Computed values

optB88-vdW//r2SCAN+rVV10 predicts that the reaction MoO2(acac)2 → C10H13MoO6* + H* (by C-H scission; MoO2(acac)2 = bis(acetylacetonato)dioxomolybdenum) at a full inhibitor layer of (dimethylamino)trimethylsilane (bound by SiMe3(NMe2) → SiC5H14N* + ½ H2; 2.0 per nm²) on bare Mo(110) (1.54 nm² cell) (remark: not checked against measurements; a higher saddle may lie on the way; an unconfirmed saddle; the inhibitors move aside, over an unknown barrier) has a saddle-point energy relative to the isolated reactants of -2.77 eV, an activation energy Ea referenced to the adsorbed state of 0.45 eV and a ΔETS, inhibited minus uninhibited surface, each at its best site of 2.96 eV.
optB88-vdW//r2SCAN+rVV10 gives the reaction Hf(NMe2)4 → C8H23HfN4* + H* (by C-H scission; Hf(NMe2)4 = tetrakis(dimethylamido)hafnium) on disordered RuO2/Ru(0001) with 3.8 OH nm⁻², a stand-in for ruthenium's native oxide (in-plane cell area 1.57 nm²) (remark: r2SCAN+rVV10 missed its lab check on barriers; its electronic state is in doubt; one patch of a glass that a learned potential made) a saddle-point energy relative to the isolated reactants of -2.37 eV.
optB88-vdW//r2SCAN+rVV10 gives the reaction O-[C5H13O2Si]* + Mo(NtBu)2(NMe2)2 → O-Mo(NtBu)2(NMe2)* + [C5H13O2Si]NMe2 (Mo(NtBu)2(NMe2)2 = bis(tert-butylimido)bis(dimethylamido)molybdenum) at a full inhibitor layer of trimethoxy(propyl)silane (bound by Si(nPr)(OMe)3 + H* → SiC5H13O2* + CH4O; 2.8 per nm²) on amorphous SiO2 with 4.1 OH per nm² (1.45 nm² cell) (remark: not checked against measurements; from a constrained structure, not a true saddle; one patch of a glass that a learned potential made; the slab has a lower form) a saddle-point energy relative to the isolated reactants of 3.79 eV and an activation energy Ea referenced to the adsorbed state of 4.91 eV.
r2SCAN+rVV10 gives the reaction [C5H7O2]* + MoF6 → F* + [C5H7O2]MoF5* at a full inhibitor layer of acetylacetone (enol) (bound by Hacac → C5H7O2* + ½ H2; 2.7 per nm²) on clean W(110) surface (in-plane cell area 1.48 nm²) (remark: not checked against measurements; from a constrained structure, not a true saddle; its electronic state is in doubt) a saddle-point energy relative to the isolated reactants of -0.52 eV.
ωB97M-V//r2SCAN+rVV10 predicts that the reaction [C2H5O]* + Mo(CO)6 → [C2H5O]Mo(CO)5* + CO at a full inhibitor layer of ethanol (bound by EtOH + OH* → C2H5O* + H2O; 5.4 per nm²) on amorphous Al2O3 with 7.2 OH per 100 Å² of surface (in-plane cell area 1.11 nm²) (remark: not checked against measurements; one patch of a glass that a learned potential made; the slab has a lower form) has a saddle-point energy relative to the isolated reactants of 0.88 eV, an activation energy Ea referenced to the adsorbed state of 1.53 eV, a ΔE, separated reactants → adsorbed products of 0.87 eV and a reaction energy from the separated reactants to the separated products of 0.89 eV.
r2SCAN+rVV10 gives the reaction O-[C3H9Si]* + Hf(NMe2)4 → O-Hf(NMe2)3* + [C3H9Si]NMe2 (Hf(NMe2)4 = tetrakis(dimethylamido)hafnium) at a full inhibitor layer of hexamethyldisilazane (bound by SiMe3(NHSiMe3) + H* → SiC3H9* + SiC3H11N; 2.5 per nm²), less one molecule per cell, on amorphous HfO2 with 6.7 OH per 100 Å² of surface (in-plane cell area 1.19 nm²) (remark: not checked against measurements; from a constrained structure, not a true saddle; one patch of a glass that a learned potential made; other bonds change too) a saddle-point energy relative to the isolated reactants of -0.20 eV and an activation energy Ea referenced to the adsorbed state of 0.83 eV.
r2SCAN+rVV10 gives the reaction Si-Si + NH3 → Si-NH2 + H-Si of one molecule with one Si-Si bond in hydrogenated amorphous silicon, with 10% H (modelled as H12Si108) (mean over 3 typical bonds) (remark: barely checked against measurements; a learned potential made the glass; some cells of the glass have a lower form; probably about 0.2 eV too low, to judge by coupled cluster on molecules; many such bonds gave no path; at some sites a higher saddle may lie on the way) a transition state energy ETS (referenced to the free gas and pristine glass) of 3.61 eV.
r2SCAN+rVV10 gives the reaction O-H* + HfCl4 → O-HfCl3* + HCl at a full inhibitor layer of acetic acid (bound by AcOH + OH* → C2H3O2* + H2O; 4.1 per nm²), less one molecule per cell, on native oxide of molybdenum, modeled as amorphous MoO3 with 4.1 OH per nm² (in-plane cell area 1.46 nm²) (remark: not checked against measurements; a structure isn't fully relaxed; from a constrained structure, not a true saddle; one patch of a glass that a learned potential made; the reference layer relaxed to a lower form; the true top may be higher) a saddle-point energy relative to the isolated reactants of -0.67 eV, an activation energy Ea referenced to the adsorbed state of 0.42 eV and a ΔETS, inhibited minus uninhibited surface, each at its best site of 0.01 eV.
r2SCAN on r2SCAN+rVV10 geometries gives the reaction Al-O + H2O → Al-OH + H-O of one molecule with one Al-O bond in amorphous phase of Al2SiO5 (for a single typical 1.87 Å bond, target Al 5-fold coordinated by O, leaving O 4-fold by Al at 84°, 123° and 138° to the bond) (remark: barely checked against measurements; a learned potential made the glass; probably about 0.2 eV too low, to judge by coupled cluster on molecules; the search is unsure in glasses with a metal; the highest of 2 saddles) a transition state energy ETS (referenced to the free gas and pristine glass) of 1.92 eV.
HSE06-D3(BJ)//r2SCAN+rVV10 gives the reaction N-H* + HfCl4 → N-HfCl3* + HCl at a full inhibitor layer of HCOOH (bound by HCOOH + NH2* → CHO2* + NH3; 4.3 per nm²) on amorphous Si3N4 surface with 4.3 NH2 nm⁻² and 4.3 NH nm⁻² (in-plane cell area 1.16 nm²) (remark: not checked against measurements; its edge-sharing tetrahedra may be unusually reactive; one patch of a glass that a learned potential made; the slab has a lower form) a saddle-point energy relative to the isolated reactants of 0.08 eV, an activation energy Ea referenced to the adsorbed state of 1.75 eV, a ΔETS, inhibited minus uninhibited surface, each at its best site of 1.58 eV and a reaction energy from the separated reactants to the separated products of 0.01 eV.
rev-vdW-DF2//r2SCAN+rVV10 gives the reaction Ru(tmm)(CO)3 → C7H5O3Ru* + H* (by C-H scission; Ru(tmm)(CO)3 = tricarbonyl(trimethylenemethane)ruthenium) at a full inhibitor layer of ethanol (bound by EtOH → C2H5O* + ½ H2; 5.7 per nm²), less one molecule per cell, on clean Ru(0001) surface (in-plane cell area 1.57 nm²) (remark: not checked against measurements; the inhibitors move aside, over an unknown barrier) a saddle-point energy relative to the isolated reactants of 0.53 eV, an activation energy Ea referenced to the adsorbed state of 0.87 eV and a ΔETS, inhibited minus uninhibited surface, each at its best site of 3.57 eV.
r2SCAN+rVV10 predicts that the reaction B-N + HF → B-F + H-N of one molecule with one B-N bond in Si28B24N54C8H10 model of amorphous SiBCN with 8 at.% hydrogen (at one 1.44 Å bond picked for a low transition state, with the attacked B bonded to 3 N, and the leaving N to 1 H, 1 B and 1 Si at angles of 116° and 118° to the bond) (remark: barely checked against measurements; the glass is a bond-switching model; this glass's gap and easiest reactions may be those of defects; probably about 0.2 eV too low, to judge by coupled cluster on molecules; the highest of 2 saddles; the attacked bond doesn't fully break) has a transition state energy ETS (referenced to the free gas and pristine glass) of -0.20 eV and an activation energy Ea from the lowest-energy pre-reaction state at the bond of 0.49 eV.